DFT results

MgPb$_2$TeO$_6$ in No. 146; r²SCAN; magnetic moment: 0.00 Bohr magnetons per atom
CaLiCl$_3$ in No. 167; HSE; calculated bandgap energy: 7.00 eV
Ti2CuSb3 in P-4m2; r²SCAN (remark: the magnetic order is undecided); largest atom-resolved magnetic moment: 0.18 Bohr magnetons; saturation magnetization: 0.05 T; abs((N_↑ − N_↓)/(N_↑ + N_↓)) at E$_F$: 14 %
NaPF$_6$ in No. 225; HSE; calculated smallest direct gap: 9.80 eV
CuPd$_6$Y$_2$Lu$_7$ in No. 123; r²SCAN; magnetic moment: 0.00 Bohr magnetons per atom
HfK$_2$F$_6$ in No. 164; r²SCAN (remark: without LO-TO splitting); top zone-centre optical mode: 597 1/cm
Mo$_4$O$_{11}$Br$_2$ in No. 5; r2SCAN+rVV10; formation enthalpy: -1.88 eV atom⁻¹
GeNbS$_4$ in No. 12; r²SCAN; magnetic moment: 0.00 Bohr magnetons per atom
AcNaO$_2$ in No. 166; r²SCAN; magnetic moment: 0.00 Bohr magnetons per atom
NbTi$_2$Si in No. 82; GGA-PBEsol; minimum plasma energy ħω_p over all directions: 1.20 eV; maximum directional plasma frequency ω$_p$,max: 1.38 eV; square root of the Fermi-surface average of v_F²: 1.21 10⁵ m/s; ρλ figure of merit: 42.7 10⁻¹⁶ Ω m²; resistivity–mean free path product along the most favorable axis: 33.6 10⁻¹⁶ Ω m²; worst-axis ρλ product: 49.3 10⁻¹⁶ Ω m²
Al$_9$Co$_2$Ba in No. 191; GGA-PBEsol; phonon-limited resistivity along the most conductive direction at 300 K: 9.46 uOhm cm; maximum-to-minimum directional resistivity ratio: 2.44; resistivity due to phonon scattering at 77 K, calculated with Ziman's formula: 2.06 uOhm cm; temperature coefficient of the phonon-limited resistivity at 300 K: 0.38 % per K; Drude scattering time τ at 300 K: 31.4 fs; unscreened plasma energy ħω_p calculated with the PBEsol functional: 3.16 eV
CuNiTi$_2$ in No. 25; r2SCAN, from the Fermi surface; mean plasma energy ħω_p: 3.35 eV